Calculated properties

Formula; System; Method; N-H bond length in the transition state (breaking bond) [Å]; ν_imag of the transition state (magnitude, slab frozen) [1/cm]; Total net Bader charge of the adsorbed species in the TS geometry [e]; Zero-point vibrational energy correction to the forward reaction barrier [eV]
reaction N2H4* → NH2NH* + H* on Ir(211) precovered with 1.6 hfac per nm²; 1.82 nm² cell, hfac: hexafluoroacetylacetonate; rev-vdW-DF2; 1.51; 1048; 0.09; -0.22